First-principles data

compound & system & method & remark & C_Q(¹⁷O) [MHz] \\
\hline
InGaZnO4 with an amorphous structure & O atom (bonded to 1 In, 1 Ga and 2 Zn; 2.70 Å from the defect) at interstitial H (charge -1; as a hydroxyl; nearest metals Ga at 2.7 Å, In at 2.8 Å, In at 2.8 Å, Zn at 2.9 Å and In at 2.9 Å) & LAK on r2SCAN geometries & such values missed their lab check; a learned potential made the glass; it may ionize in a larger cell; metals trap two of the electrons, and in HSE06 such forms are almost never as stable as charge +1 & -3.00 \\